{"formula": "initially bare 4H-SiC(11-20) after adsorption of 14.9 F per nm²", "case": "reaction HF(g) → F(surface) + 1/2 H2(g), simulation cell with a 1.07 nm² cross-section parallel to the surface", "xc": "RPBE//r2SCAN+rVV10", "remark": "r2SCAN+rVV10 missed its lab check on metals; a rebuilt layer, which a real surface needn't reach", "mean ΔE_rxn from zero up to this coverage [eV]": -1.18}